DFT results

hydroxylated α-Al2O3(0001), with 15.3 bridging OH per nm², band of the O-H stretch of hydrogen-bonded OH bonded to two Al (3 modes per cell) at the reacting site after the step O-H* + SiCl4 → O-SiCl3* + HCl, 1.4 nm² cell by rev-vdW-DF2 (remark: such values missed their lab check in r2SCAN+rVV10; the product may have lower forms) -> harmonic freq. (intensity-weighted avg.) 3650 1/cm
hydroxylated hexagonal La2O3(0001), with 10.0 OH per nm², band of the bend of OH bonded to three La (one mode per cell) at the reacting site after the step O-H* + SiMe3(NMe2) → O-SiMe3* + HNMe2, 1.2 nm² cell by PBEsol (remark: not checked against measurements; one of several forms of this termination; the product may have lower forms; rough, from few k-points) -> in-plane infrared intensity Ix + Iy per cell 150 km/mol
a bilayer of ZrSSe (Se-Zr-S from the bottom) on ZrSSe (S-Zr-Se from the bottom) in AbC BcA stacking, sites lettered from the bottom, anions in capitals by HSE06 on r2SCAN+rVV10 geometries (remark: not checked against measurements) -> calculated energy band gap 1.36 eV
4H-SiC, pair made of a Si-on-C antisite and F replacing C, 4H polytype, charge 0, spin 1/2, on the quasi-cubic site of C and the quasi-cubic site of C, about C1 symmetry, nucleus: C with 4 Si at 1.86 to 1.91 Å, 1.86 Å from the atom with the most spin by r2SCAN on HSE06 geometries (remark: in a test radical the isotropic part was over 25% off the all-electron value) -> ¹³C Fermi contact term a 48.6 MHz, ¹³C anisotropic hyperfine parameter b (A∥ = a + 2b) 4.44 MHz
reaction Ti(C6H6)2(g) + 6 Al(CH3)2Cl(g) + 9/2 H2(g) → Al3Ti(s) + 3 Al(CH3)Cl2(g) + 2 C6H6(g) + 9 CH4(g) by RPBE//rev-vdW-DF2 (remark: this method missed its lab check, putting depositions too far uphill) -> reaction energy without zero-point or thermal corrections -7.78 eV, Gibbs reaction energy at 200 °C, all gases at 1 bar each -7.50 eV, Gibbs reaction energy at 300 °C, all gases at 1 bar each -7.59 eV, Gibbs reaction energy at 400 °C, all gases at 1 bar each -7.66 eV
monoclinic ZrO2 (space group P21/c), Al on Zr's site next to N on O's site, charge +2, at a 3-fold site of O, C1 symmetry, atom: the defect's Al, with 4 O and 1 N as neighbours by r2SCAN -> largest eigenvalue of the on-site force-constant matrix (all other atoms held fixed) 26.4 eV/Å², second-largest eigenvalue of the single-atom Hessian (all other atoms frozen) 20.6 eV/Å², minimum principal value of the onsite force-constant tensor Φii (all other atoms clamped) 16.5 eV/Å²
TS3, F⁻ cleavage of the Si-N bond of Si(OH)3-NHSi(NH2)3 (SiN_x cluster), aqueous, 3 further explicit waters, etchant at 1 mol/L, associative path; at this point: Si-N breaks by B3LYP-D4/C-PCM -> Si–N distance to the leaving group 2.334 Å, magnitude of the imaginary vibrational frequency 161 1/cm
otherwise H-passivated Si(001)-2×1 surface with non-rebonded SB steps, reaction SbH3(g) → SbH2* + H* (dissociative adsorption) at two neighbouring atoms of a step's edge (bare Si and bare Si), 4.73 nm² simulation cell by r2SCAN+rVV10 (remark: this method missed its lab check on barriers; a spin crossing wasn't calculated; no saddle was found; the barrier from the intact adsorbed state is unknown) -> Ea (relative to the path's starting point) 0.00 eV
an As dangling bond (backed by one As, one Ga and one In) with added Cl near the interface of Al2O3 on As-terminated In0.5Ga0.5As(001), 1.3 Å into the In0.5Ga0.5As from interface 2, the lower As-terminated (001) face of In0.5Ga0.5As against Al2O3 by HSE06 (remark: one site in one model; the passivant also bonds to other atoms) -> net spin moment, q = 0 0.00 Bohr magnetons, distance from the Cl atom to its nearest bonded neighbor, As, in the 0 charge state 2.318 Å, IAO partial charge on Cl (charge state 0) -0.15 e
HfZrO4 (space group Pc, #7), pair made of Ti replacing Hf and Al replacing Zr, polar orthorhombic phase, Hf and Zr in alternate (001) planes, charge -2, spin 1/2, about C1 symmetry, nucleus: Hf with 7 O at 2.02 to 2.31 Å, 3.78 Å from the atom with the most spin by HSE06 (remark: hardly checked against measurements for such a metal; the isotropic part lacks core polarization) -> isotropic hyperfine coupling constant of ¹⁷⁷Hf 2.82 MHz, ¹⁷⁷Hf anisotropic hyperfine parameter b (A∥ = a + 2b) 0.27 MHz
amorphous In-Ga-Zn-O (In:Ga:Zn = 3:2:1), O atom (bonded to 3 In and 1 Ga; 2.60 Å from the defect) at an O vacancy holding one H (charge +1; as H on metal; the missing O was bonded to 1 In, 2 Ga and 1 Zn; nearest metals Ga at 1.8 Å, In at 2.0 Å, Ga at 2.6 Å, Zn at 3.1 Å and Ga at 3.2 Å) by r2SCAN (remark: not checked against measurements; a learned potential made the glass; without the cell's charged background, about 0.2 eV higher per unit of positive charge; with the core hole its sign may differ) -> initial-state O 1s core-level shift (CLS) from the mean O binding energy in the defect-free film 0.61 eV, defect-induced initial-state shift in the O 1s binding energy of the same atom 0.07 eV
luzonite Ga3AlAs4, Si replacing As, alloy with an ordered atomic arrangement by r2SCAN -> no. of unpaired e⁻ (charge 0) 1, no. of unpaired e⁻ (charge -1) 0.0, Si site-projected magnetic moment inside the PAW augmentation sphere, defect charge 0 0.10 Bohr magnetons